Calculated properties

Within PBE, ThRuC (#131) is found to have a ΔEf of -0.28 eV atom⁻¹.

ZrI (#129) was studied in rev-vdW-DF2, where its ΔEf equals -0.34 eV atom⁻¹.

LiSrBi₂Br (#63) was studied in r²SCAN+rVV10, where its ΔEf equals -1.03 eV atom⁻¹.

TiWAl6 (P4/mmm) was studied in r2SCAN, where its ΔEf equals -0.32 eV atom⁻¹.

MgPdS₂Cl₂ (#164) was studied in optB86b-vdW, where its ΔEf equals -1.16 eV atom⁻¹.

CsKSnF₄ (#62) was studied in r²SCAN+rVV10, where its ΔEf equals -2.78 eV atom⁻¹.

NaCaPt2P2 (P-6m2) was studied in PBEsol, where its ΔEf equals -0.82 eV atom⁻¹.

Mg2GaN (P63/mmc) was studied in r²SCAN+rVV10, where its ΔEf equals -0.52 eV atom⁻¹.